{"formula": "LiFeN", "sg": "P63mc", "case": "+1.5% uniaxial strain along [0001]", "xc": "PBEsol", "remark": "doubtful: the gap is so narrow that the bands may be crossed or inverted", "calculated band gap [eV]": 0.13}
{"formula": "TiHfC2", "sg": "P4/mmm", "xc": "PBE", "remark": "without LO-TO splitting", "top optical phonon [cm-1]": 636}